Computed values

amorphous InGaZnO4 (cooled at 270 K/ps), In atom (neighbours O at 2.02, 2.11, 2.16, 2.20 and 2.26 Å; nearest metal Zn at 3.03 Å; 5.02 Å from the defect) at an O vacancy (charge +1; the missing O was bonded to 2 In and 2 Zn; nearest metals Zn at 1.9 Å, In at 2.2 Å, In at 2.3 Å, Zn at 2.5 Å and Zn at 3.2 Å) by DFT (r2SCAN) (remark: a learned potential made the glass; this form is never the stable one in HSE06) -> s-channel spin population in the atom's projector augmented-wave sphere 0.004 electrons, p-orbital spin population in the atom's PAW sphere 0.002 electrons, d contribution to the atomic spin moment inside the PAW sphere 0.000 electrons
amorphous Ga2O3, Ga atom (neighbours O at 1.90, 1.92, 1.93, 2.00, 2.00 and 2.21 Å; nearest metal Ga at 2.87 Å; 4.72 Å from the defect) at an O vacancy (charge +1; the missing O was bonded to 3 Ga; nearest metals Ga at 1.8 Å, Ga at 1.9 Å, Ga at 2.2 Å, Ga at 3.4 Å and Ga at 3.5 Å) by DFT (r2SCAN) (remark: a learned potential made the glass; this form is never the stable one in HSE06) -> s-channel spin population in the atom's projector augmented-wave sphere 0.002 electrons, p-orbital spin population in the atom's PAW sphere 0.002 electrons, d contribution to the atomic spin moment inside the PAW sphere 0.001 electrons